DFT results

compound  symmetry  theory  result
SnTlLiTe₂  C2/m, monoclinic  r2SCAN+rVV10  n-type DOS effective mass 0.40 m_0; N_C (300 K) 6.4e+18 cm⁻³; E_CB2 − E_CB1 0.93 eV; m_h* 0.45 m_0; hole DOS effective mass 0.74 m_0; effective density of states for holes at T = 300 K 1.6e+19 cm⁻³
In₅Cu₂Ti₄  P2/m, monoclinic  DFT-r2SCAN  ρλ figure of merit along the worst transport axis 61.1 ×10⁻¹⁶ Ω m²
Ga₃BN₄  Cm, monoclinic  DFT-r2SCAN  dE_g/dP 24.7 meV/GPa; calculated slope of E_g versus the natural logarithm of volume -5.36 eV; calculated rate of change of the minimum vertical gap with the natural logarithm of volume -5.36 eV; inverse volume compressibility 217 GPa
ZnAu₆Ge  I4/mmm, tetragonal  DFT-r2SCAN  DOS at E_F with SOC 0.31 per eV per atom
Ta₂SrBa₃O₉  P6₃/mmc, hexagonal  DFT-r2SCAN  ab-plane effective electron mass 1.6 m_0; m_e* along c 1.7 m_0
Al(OH)₂At·2H₂O  C2/c, monoclinic  r2SCAN+rVV10  ⟨q_Bader⟩(Al) 2.61 e; ⟨q_Bader⟩(O) -1.39 e; ⟨q_Bader⟩(H) 0.60 e; ⟨q_Bader⟩(At) -0.64 e
TiO₅Se  Pnma, orthorhombic  DFT-r2SCAN  VB1–VB2 splitting 0.00 eV
VRhPdS₄  Imma, orthorhombic  DFT-HSE06  calculated VBM–CBM gap 0.00 eV
La2RhGe  P21/m  DFT-r2SCAN  mean imaginary dielectric constant ε₂ due to interband transitions at wavelengths of 800 to 2500 nm 25
CeK₃P₂  Ibam, orthorhombic  r2SCAN+rVV10 shifted to the HSE06 gap  index of refraction for a-polarized light (589 nm) 2.34; real part of the refractive index for E ∥ b at 589 nm 2.35; RI at 589 nm (along c) 2.71
Cu₂Fe₃VP₆O₂₄  P1, triclinic  r2SCAN+U  dE_g/dP -1.1 meV/GPa; calculated slope of E_g versus the natural logarithm of volume 0.13 eV; d(log moment)/d(log volume) 0.02; inverse volume compressibility 123 GPa
CuLiCs₂Cl₄  Fddd, orthorhombic  r2SCAN+rVV10 shifted to the HSE06 gap  index of refraction for a-polarized light (589 nm) 1.70; real part of the refractive index for E ∥ b at 589 nm 1.69; RI at 589 nm (along c) 1.68
MnAu5  Cmmm  DFT-r2SCAN  d(log moment)/d(log volume) 0.24; inverse volume compressibility 142 GPa
GaNi₂As  P2₁/c, monoclinic  DFT-r2SCAN  minimum nickel–arsenic bond distance d_min 2.30 angstrom; minimum nickel–gallium bond distance d_min 2.36 angstrom
PtMg₂Si₂  C2/m, monoclinic  DFT-r2SCAN  C_abs/V of a small sphere in water (400–700 nm) 13 μm²/μm³; C_abs/V of a small sphere in water (700–1350 nm) 6.9 μm²/μm³
Hf3PN6  Cmc21  DFT-HSE06  calculated VBM–CBM gap 0.00 eV